DFT (r2SCAN) run on zinc(II) sulfide (space group P63mc, #186), (10-10) IDB*, after sliding sideways from the ideal structure, repeated every 30 Å (remark: not checked against measurements; a shift away from the gap comes only from the repetition) finished: theoretical band gap narrowing = -0.016 eV, valence band edge relative to the perfect crystal's = -0.001 eV, conduction band edge relative to the perfect crystal's = 0.016 eV
r²SCAN+rVV10 run on polar orthorhombic (Pca21) HfO2 with Yb on 12.5% of the cation sites and compensating vacancies on 3.12% of the O sites, stress-free, one quasi-random Hf28Yb4O62 cell, single domain, axis 1 the long one and 3 along the polarization as counted from fluorite (remark: not checked against measurements) finished: piezoelectric constant d33 = -1.1 pm/V, piezoelectric constant d31 = 2.4 pm/V, piezoelectric constant d32 = -3.3 pm/V, piezoelectric constant d15 = 4.3 pm/V, piezoelectric constant d24 = 8.4 pm/V, piezoelectric constant d33,f of a clamped film (along c) = -1.47 pm/V